Within r²SCAN, fcc Rh(100) with an ordered adlayer of one O atom per primitive surface cell (primitive surface cell) (remark: the layer's order was imposed) is found to have an avg. Rh-O bond length, deposit–substrate of 1.88 Å.